Compound, Symmetry, System, Functional, Remark, Result
"NiSi(010) (clean surface, Pnma indexing, b = shortest axis)", -, "Nb atom (in Cl3Nb; bonded to 3 Cl, and to 4 Si and 4 Ni of the surface) of reacted NbCl5 (split into Cl3Nb (on Ni and Si), Cl (on Si) and Cl (on Ni and Si)), surface coverage 0.89 nm⁻²", PBEsol ΔSCF on r²SCAN+rVV10 geometries, "its lab check passed, but had no case like this; the thin slab distorts; the surface is metastable, as it has a lower form; its calibration, in a metal, may not carry over; other products may be lower; less sure for a transition metal in a compound", "core-level Nb 3d5/2 binding energy (from the Fermi level, calibrated to one measured line) 203.43 eV"
HfSiO4, I41/amd, "N on O's site next to N on O's site, charge +1, spin 1/2, about C1 symmetry, nucleus: Si with 3 O at 1.62 Å and 1 N at 1.76 Å, 2.56 Å from the atom with the most spin", r²SCAN on HSE06 geometries, "a lower, rearranged state exists; the isotropic part lacks core polarization", isotropic ²⁹Si hyperfine coupling a -65.0 MHz; axial ²⁹Si hyperfine coupling b (A∥ = a + 2b) -6.58 MHz
CH₃CH₂OH* → CH₂CH₂OH* + H* on Mo(110) precovered with 3.6 PF₃/nm², -, 1.12 nm² surface supercell, r²SCAN+rVV10//rev-vdW-DF2, the same calculation in rev-vdW-DF2 missed its lab check on clean surfaces' barriers; any barrier to entering the layer is left out, energy of the transition state relative to the gas-phase reactant -0.73 eV
bare W(110), -, "C atom (bonded to 2 H, C and Zn) of intact adsorbed ZnEt2, coverage 0.88 per nm²", r²SCAN on r²SCAN+rVV10 geometries, "at best metastable, as a reacted form is lower", "Bader charge of C (ground state) -0.31 e; Bader charge of C (with the core hole, counting its charge) -1.13 e; adsorbate's gain of Bader electrons with the core hole (which overstates the charge transfer) 0.60"
gallium mononitride (GaN), -, "defect pair of a zinc-on-gallium substitution and a cadmium-on-gallium substitution, charge 0, spin 1, about C1 symmetry, nucleus: N with 3 Ga at 1.94 to 1.95 Å and 1 Cd at 2.23 Å, 3.57 Å from the atom with the most spin", hybrid DFT (HSE06), -, isotropic ¹⁴N hyperfine coupling a 8.81 MHz; axial ¹⁴N hyperfine coupling b (A∥ = a + 2b) 11.8 MHz; quadrupole coupling eQVzz/h of ¹⁴N 3.28 MHz; field-gradient asymmetry η 0.03; net spin on the atom (in its Voronoi cell) 0.497 electrons; net s spin on the atom (in its PAW sphere) 0.013 electrons
CuAu-I ordered InGaAs₂, "P4̄m2, tetragonal", "interstitial platinum, ordered alloy, at the energy minimum of the migration path", DD-r²SCAN, a rival form or path lies close; not checked against measurements, lowest principal value of the elastic dipole (positive if it expands the crystal) (charge 0) 6.0 eV; middle principal value of the elastic dipole (positive if it expands the crystal) (charge 0) 7.8 eV; highest principal value of the elastic dipole (positive if it expands the crystal) (charge 0) 10.2 eV
clean (010) face of beta-Ga₂O₃, -, "etch step SF4(g) → F (on 2 Ga) + SF3 (on 1 O) (SF4 breaking its S-F bond), 1.37 nm² supercell", HSE06-D3(BJ)//r²SCAN+rVV10, "the surface is metastable, as it has a lower form", "calculated gap of the thin slab with its surface states (before the step) 3.06 eV; highest occupied level of the slab (before the step, relative to vacuum) -7.21 eV; lowest unoccupied level of the slab (before the step, relative to vacuum) -4.16 eV; calculated gap of the thin slab with its surface states (with the products adsorbed) 3.08 eV"
aqueous half-reaction [TiOCl3(OH)]²⁻ + H2O + H⁺ + e⁻ ⇌ [TiCl3(OH)2(H2O)]²⁻, -, -, ωB97M-V/SMD//B3LYP-D4 with no outer waters, this method missed its lab check; the method's mean absolute error on like measurements is 0.49 V, standard reduction potential vs SHE -0.18 V
"NbOI₂-type TaOFCl monolayer, Cl/F bridge-ordered, metals dimerized across Cl", -, after relaxation of an initially polar structure, DFT (r2SCAN), not checked against measurements; it has no polar well, lattice constant along the metal-oxygen chain axis 3.832 Å; lattice constant along the halogen-bridged axis 6.208 Å; thickness between its outer atomic planes 3.91 Å; metal dimerization (long minus short metal-metal distance across the halogen bridges) 0.447 Å
copper adatom on silver (110), -, -, r²SCAN+rVV10, -, energy change on exchange with a surface atom -0.026 eV
scandium trialuminide (Al₃Sc), "Pm3̄m, cubic", "L12 structure, tension along [111] at a constant pressure of 8 GPa, other stresses relaxed, stress and strain taken relative to the hydrostatic state", RPBE, -, true tensile stress (at 30% tensile strain) 22.4 GPa; true tensile stress (at 32.5% tensile strain) 22.4 GPa; true tensile stress (at 35% tensile strain) 22.2 GPa; true tensile stress (at 37.5% tensile strain) 22.0 GPa; true tensile stress (at 40% tensile strain) 21.6 GPa
O interstitial near the amorphous HfO₂/amorphous InGaZnO₄ interface, -, "1.1 Å into the amorphous HfO2 from interface 2, bonded to 1 Hf + 1 O + 1 Zn at charge +2, bonded to 3 Hf at charge -2", TASK, one site in one model; a metastable level in HSE06; the glass itself may hold the carrier; its depth differs with its charge; the same calculation in HSE06 missed its lab check, transition level above valence band of amorphous InGaZnO4 (+2/+1) 0.52 eV